When an ordered monolayer of the carboxylic acid C12H22O2 (R-COOH → RCOO* + ½ H2, R = undec-10-enyl) on adsorbate-free Cu(111) surface (areal density 4.55 nm⁻², 1-molecule supercell) is calculated with BEEF-vdW on rev-vdW-DF2 geometries (remark: not checked against measurements), the energy of reaction per attached molecule starting from the unfunctionalised substrate and the gas (negative if downhill) is -1.10 eV and the WF of the uncoated surface is 4.98 eV.